Simulation summary

Calculations on an In atom (bonded to 5 O; 3.92 Å from the defect) at an O vacancy (charge 0; the missing O was bonded to 1 In, 1 Ga and 1 Zn; nearest metals Zn at 1.4 Å, Ga at 1.7 Å, In at 1.9 Å, Zn at 2.8 Å and Zn at 3.4 Å) in low-density a-InGaZnO$_4$ (ρ = 5.53 g/cm³) with LAK on r²SCAN geometries (remark: such values missed their lab check, which had only other elements; a learned potential made the glass; the sign means little, as η is near 1) yield a ¹¹⁵In nuclear quadrupole coupling constant (C_Q) of 245 MHz. With r²SCAN, we obtain for an In atom (bonded to 6 O; 3.82 Å from the defect) at an O vacancy holding one H (charge +1; as H on metal; the missing O was bonded to 3 In; nearest metals In at 2.1 Å, In at 2.1 Å, In at 2.1 Å, Ga at 3.5 Å and In at 3.8 Å) in amorphous In-Ga-Zn oxide (In:Ga:Zn = 3:1:1) (remark: such values missed their lab check, which had only other elements; a learned potential made the glass; the sign means little, as η is near 1) a ¹¹⁵In nuclear quadrupole coupling constant (C_Q) of 161 MHz and an EFG asymmetry parameter η of 0.98. Calculations on an In atom (bonded to 5 O at 2.06 to 2.29 Å) in amorphous oxide with a metal composition of In:Ga:Zn = 2:1:1 (pristine, quenched model 5) with LAK on r²SCAN geometries (remark: such values missed their lab check, which had only other elements; a learned potential made the glass) yield a ¹¹⁵In nuclear quadrupole coupling constant (C_Q) of -202 MHz. Calculations on an In atom (bonded to 5 O at 2.06 to 2.36 Å) in amorphous oxide with a metal composition of In:Ga:Zn = 10:1:1 (pristine, quenched model 3) with r²SCAN with semicore states (remark: such values missed their lab check, which had only other elements; a learned potential made the glass; the sign means little, as η is near 1) yield a ¹¹⁵In nuclear quadrupole coupling constant (C_Q) of 237 MHz. Calculations on an In atom (bonded to 5 O; to 6 O without the defect; 3.00 Å from the defect) at interstitial H (charge -1; as a hydroxyl; nearest metals In at 2.6 Å, In at 2.7 Å, In at 3.0 Å, In at 3.1 Å and In at 3.2 Å) in In$_2$O$_3$ in the amorphous state with LAK on r²SCAN geometries (remark: such values missed their lab check, which had only other elements; a learned potential made the glass; it may ionize in a larger cell; metals trap two of the electrons, and in HSE06 such forms are almost never as stable as charge +1; includes a lasting rearrangement of the glass; the sign means little, as η is near 1) yield a ¹¹⁵In nuclear quadrupole coupling constant (C_Q) of -263 MHz. With r²SCAN, we obtain for an In atom (bonded to 6 O; 3.05 Å from the defect) at interstitial H (charge -1; as H on metal; nearest metals Ga at 1.6 Å, Zn at 2.1 Å, In at 3.1 Å, Zn at 3.2 Å and In at 3.3 Å) in amorphous In-Ga-Zn oxide (In:Ga:Zn = 3:1:2) (remark: such values missed their lab check, which had only other elements; a learned potential made the glass; usually not the lowest form at this charge; includes a lasting rearrangement of the glass) a ¹¹⁵In nuclear quadrupole coupling constant (C_Q) of 269 MHz and an EFG asymmetry parameter η of 0.74. With r²SCAN, we obtain for an In atom (bonded to 6 O; 2.52 Å from the defect) at an O vacancy holding one H (charge -1; as H on metal; the missing O was bonded to 2 In and 2 Ga; nearest metals In at 1.5 Å, Zn at 1.7 Å, In at 2.3 Å, Ga at 2.8 Å and Ga at 3.7 Å) in amorphous oxide with a metal composition of In:Ga:Zn = 4:2:3 (remark: such values missed their lab check, which had only other elements; a learned potential made the glass; metals trap two of the electrons, and in HSE06 such forms are almost never as stable as charge +1) a ¹¹⁵In nuclear quadrupole coupling constant (C_Q) of -139 MHz and an EFG asymmetry parameter η of 0.39.